{"compound": "trigonal LaYCu2Ge2", "space_group": "P-3m1", "method": "DFT (r2SCAN)", "field gradient Vzz (La) [×10²¹ V/m²]": -3.31, "field gradient's asymmetry (La)": 0.00, "quadrupole coupling size (La) [MHz]": 16.5, "highest NQR line (La) [MHz]": 3.53, "field gradient Vzz (Y) [×10²¹ V/m²]": -0.66, "field gradient's asymmetry (Y)": 0.00}
{"compound": "orthorhombic LiMnP3O9", "space_group": "P2_12_12_1", "method": "hybrid DFT (HSE06)", "sizes of the largest moments within atomic spheres (Mn) [μB]": 4.28}
{"compound": "tetragonal Ta2CoNiIr2Zn2", "space_group": "P-4m2", "method": "DFT (r2SCAN)", "mean Bader charge (Ta) [e]": 1.47, "mean Bader charge (Co) [e]": -0.14, "mean Bader charge (Ni) [e]": -0.31, "mean Bader charge (Ir) [e]": -1.57, "mean Bader charge (Zn) [e]": 0.33}
{"compound": "monoclinic Na3PaPu2N6", "space_group": "C2/m", "method": "hybrid DFT (HSE06)", "calculated least direct gap [eV]": 1.37}
{"compound": "Y8FeGa2", "space_group": "C2/m", "method": "DFT (r2SCAN)", "electrons per atom (filled shells, Y 4d)": 2.1, "band centre from the Fermi level (filled shells, Y 4d) [eV]": -1.32, "electrons per atom (filled shells, Fe 3d)": 6.7, "band centre from the Fermi level (filled shells, Fe 3d) [eV]": -2.26, "electrons per atom (filled shells, Ga 4s)": 1.2, "band centre from the Fermi level (filled shells, Ga 4s) [eV]": -6.40}
{"compound": "VBrCl3", "space_group": "P21/m", "method": "r²SCAN+U+rVV10", "quadrupole coupling size (Br) [MHz]": 164, "highest NQR line (Br) [MHz]": 88.6}
{"compound": "tetragonal Y2NbMnSi2", "space_group": "P-4m2", "method": "DFT (r2SCAN)", "elastic constant (C11) [GPa]": 148, "elastic constant (C12) [GPa]": 77.9, "elastic constant (C13) [GPa]": 60.6, "elastic constant (C33) [GPa]": 156, "elastic constant (C44) [GPa]": 59.3, "elastic constant (C66) [GPa]": 91.6}
{"compound": "orthorhombic Ag5Au2Zn", "space_group": "Pbam", "method": "DFT (r2SCAN)", "colour CIELAB (L*)": 93, "colour CIELAB (a*)": 4, "colour CIELAB (b*)": 5, "colour CIELAB (C*)": 7}
{"compound": "orthorhombic CoSO4", "space_group": "Pmn2_1", "method": "r²SCAN+U", "hole mass (along a) [m_e]": 3.3, "hole mass (along c) [m_e]": 3.8, "hole mass (along b) [m_e]": 8.7}
{"compound": "monoclinic LiCl3", "space_group": "P2_1/m", "method": "r²SCAN+rVV10", "field gradient Vzz (Li) [×10²¹ V/m²]": 0.061, "field gradient's asymmetry (Li)": 0.69, "quadrupole coupling size (Li) [MHz]": 0.059, "highest NQR line (Li) [MHz]": 0.032}
{"compound": "rhombohedral LaNi4Ge2", "space_group": "R-3m", "method": "DFT (r2SCAN)", "reflectance (450 nm) [%]": 47, "reflectance (550 nm) [%]": 49, "reflectance (633 nm) [%]": 55, "reflectance (650 nm) [%]": 57}
{"compound": "tetragonal Hf4IrPd", "space_group": "P4/mcc", "method": "DFT (r2SCAN)", "reflectance (450 nm) [%]": 51, "reflectance (550 nm) [%]": 53, "reflectance (633 nm) [%]": 58, "reflectance (650 nm) [%]": 58}
{"compound": "MgCr3(SO4)6", "space_group": "R3", "method": "r²SCAN+U", "bulk modulus [GPa]": 59}
{"compound": "tetragonal Ba2ScMoO6", "space_group": "P4_2/mnm", "method": "r²SCAN+U", "mean spins with what they induce (Mo) [μB]": 1}
{"compound": "monoclinic NiGeSe3", "space_group": "C2/m", "method": "r²SCAN+rVV10", "elastic constant (C44) [GPa]": 21.1, "elastic constant (C55) [GPa]": 7.7, "elastic constant (C66) [GPa]": 10.6, "elastic constant (C15) [GPa]": 2.4, "elastic constant (C25) [GPa]": -1.8, "elastic constant (C35) [GPa]": -2.5}
{"compound": "Sc4Pd2AuGa", "space_group": "R-3m", "method": "DFT (r2SCAN)", "remark": "metallic, and in good metals electrons carry most of the heat", "bulk over shear modulus": 2.89, "longitudinal sound speed [km/s]": 4.66, "transverse sound speed [km/s]": 2.26, "mean sound speed [km/s]": 2.54, "Debye temperature [K]": 286, "minimum lattice thermal conductivity [W/(m K)]": 0.73}